## Sc-Hf-Ir compound ScHfIr2 [P4/mmm], (110) surface plane, 11.0 Å thick film
HISS results
calculated band gap: 0.0 eV

## La2Cr2CSi2 [I4/mmm], (100) surface, 6.0 Å film
r²SCAN results
remark: doubtful
average nearest-neighbor distance ⟨dNN⟩: 2.301 angstrom
separation of the film's two opposite outermost atomic planes: 4.331 angstrom
minimum interatomic distance: 1.911 angstrom

## PdRhSe3 [R-3], neutral He interstitial, 30-atom cell, from the pure elements
r²SCAN results
E_f: 0.9 eV

## Ni-Cu-Zn-Al compound NiCuZnAl [P4mm], Va(Cu)^{×} defect, 32 atoms per supercell, pure elements as reference
HSE results
remark: doubtful: it includes the strain energy of another functional's geometry
E_f: 0.6 eV

## Bi2Sb2S3Te3 [C2/m], Va(S)^{×} defect (6-fold site), 30-atom simulation cell
r2SCAN+D3(BJ) results
mean radial displacement of the defect's first coordination shell (positive outward): -0.094 angstrom
largest displacement of a host atom: 0.113 angstrom

## Ga4N3As [Pmn21]
HSE results
remark: doubtful
N(E) within ~0.4 eV of EF: 0.058 states/eV per atom

## 2H delafossite CuAlO2, Pd(Al) defect, on 1 of 8 sublattice sites
HSE results
remark: doubtful: the run may have ended in a false, metastable or unconverged electronic or spin state
calculated largest energy gap near the Fermi level: 0.769 eV
calculated gap between the highest occupied and lowest unoccupied levels: 0.000 eV
net spin magnetization integrated over the cell: 0.500 μ_B
maximum spin magnetic moment on a single atom: 0.386 μ_B

## Au-Ag compound Au2Ag3 [C2/m]
r2SCAN+SOC results
N(E) within ~0.4 eV of EF: 0.256 states/eV per atom

## LiCaAs (lithium calcium arsenide) [Pnma], (001) surface plane, 3.9 Å thick film
HISS results
ionization potential: 3.2 eV

## Pb6Se5Te [P-3m1], Na(Pb) defect (site 1 of 3), on 1 of 18 sublattice sites
r²SCAN results
energy of substitution: -0.6 eV

## CsRu2As2 (cesium ruthenium arsenide) [I4/mmm], Ru(i)^{×} defect, 25 atoms per supercell, pure elements as reference
r2SCAN+rVV10 results
E_f: 3.2 eV

## ordered ZnSe0.125Te0.875 [Cm], Zn(i)^{×} defect, 32-atom simulation cell
r²SCAN results
largest displacement of a host atom: 0.133 angstrom

## Pb2CdSeTe2(11-20) slab [P3m1], 4.4 Å thick film
HISS results
CBM depth below vacuum: 3.6 eV

## LaRhSb2 (lanthanum rhodium antimonide), thin (100)-oriented layer, slab thickness of about 13 Å, indexed in the ordered cell, La atoms nearest the surface replaced with Ce
GGA-PBEsol results
workfunction: 3.9 eV

## Y-Sc-Ag compound YScAg4 [P4/mmm]
GGA-PBEsol results
single-crystal elastic constant C33: 162.4 GPa
single-crystal elastic constant C44: 47.01 GPa
Poisson's ratio (Hill): 0.315

## Cs2SiH2F4 [C2/m], (010) surface, 8.8 Å film
HSE results
CBM depth below vacuum: 1.7 eV

## PdS (palladium sulfide) [P63/mmc], (11-20) surface plane, 5.4 Å thick film
r²SCAN results
workfunction: 5.2 eV

## Ca2Cu4Si3P [P4mm], As substituting for P, 1 in 4
GGA-PBEsol results
N(E) within ~0.4 eV of EF: 0.264 states/eV per atom

## GeSi5C6 [Cm], Al(Si) defect (site 4 of 5), 10% Al substitution
rVV10 results
N(E) within ~0.4 eV of EF: 0.051 states/eV per atom

## Zr3NbTe8 [R-3m], Ta substituting for Nb, 1 in 4
PET-OMat-S (machine-learned potential) results
remark: doubtful: it includes the strain energy of another functional's geometry
energy of substitution: 0.2 eV

## Pu-Ga compound PuGa3 [R-3m], Al(Ga) defect (site 2 of 2), on 1 of 24 sublattice sites
GGA-PBEsol results
cell parameter a: 6.007 angstrom
c: 28.21 angstrom
⟨dNN⟩ (dopant site, 12-fold coordination): 2.944 angstrom
per-atom volume change ΔV/V0: 0.027 %

## cubic CaSiO3 perovskite [Pm-3m], Lu substituting for Ca, 1 in 8
rMS-RPBEl results
calculated largest energy gap near the Fermi level: 4.389 eV
calculated gap between the highest occupied and lowest unoccupied levels: 0.000 eV

## Mg4IrPtSi2 [P-6m2], neutral Pt vacancy, 32-atom cell
HSE results
N(E) within ~0.4 eV of EF: 0.169 states/eV per atom

## SO3 [P21/c], Nb(S) defect, on 1 of 8 sublattice sites
GW (G0W0 from r2SCAN) results
calculated gap between the highest occupied and lowest unoccupied levels: 4.367 eV